Simulation summary

Calculations on a sheet of SnGeS2Se2 with DFT-PBEsol (remark: doubtful) yield an ionisation energy of 6.1 eV.